- α-cristobalite SiO₂(101) surface with 4.9 single silanol groups per nm², N atom (in C4H14N3Sn; bonded to 2 C and Sn; one of 2 alike) of the adsorbed product of the step O-Sn(NMe2)3* + NH3 → O-Sn(NH2)(NMe2)2* + HNMe2 (earlier: Sn(NMe2)4 binds at O-H and loses NMe2 as HNMe2), surface concentration Γ = 0.61 nm⁻²: HSE06 ΔSCF on r2SCAN+rVV10 geometries (remark: not checked against measurements; the product may have lower forms) N 1s binding energy shift with respect to N bound to 2 C and one Sn in gas-phase TDMASn 0.80 eV
- beta-Si3N4 in P63/m, interstitial O next to interstitial O, charge -2, on the N site with 3 Si at 1.73 to 1.74 Å, atom: N with 1 N at 1.45 Å and 2 Si at 1.67 to 1.90 Å, part of the defect: PBEsol ΔSCF on r2SCAN geometries (remark: such values missed their lab check) N 1s binding energy minus its site-averaged value in the defect-free lattice -1.23 eV